Simulation summary

| Crystal | System | Theory | Remark | Electron-impact ionization rate coefficient (Maxwellian electrons, kT = 2 eV) [m³/s] | Electron-impact ionization rate coefficient (Maxwellian electrons, kT = 3 eV) [m³/s] | Electron-impact ionization rate coefficient (Maxwellian electrons, kT = 5 eV) [m³/s] | Electron-impact ionization rate coefficient (Maxwellian electrons, kT = 10 eV) [m³/s] |
|---|---|---|---|---|---|---|---|
| gaseous SiBr(NMe2) | name: bromo(dimethylamido)silicon | binary-encounter-Bethe (BEB) theory on Hartree-Fock orbitals with an ωB97M-V threshold | not checked against measurements | 5.5e-16 | 4e-15 | 2.3e-14 | 1.1e-13 |